Simulation summary

| formula | symmetry | method | result |
|---|---|---|---|
| Te₅Y | P4/nmm | r²SCAN+rVV10 | hyperbolic window width ΔE 1.69 eV; C* value in CIELAB colour space 21; CIE L* 87; CIELAB a* -5; CIE 1976 colour parameter b* 20; lowest principal plasma energy 0.46 eV |
| In₂MgTe₄ | I4̄ | HSE06 | calculated minimum direct band gap 2.03 eV; calculated band gap with SOC 1.72 eV |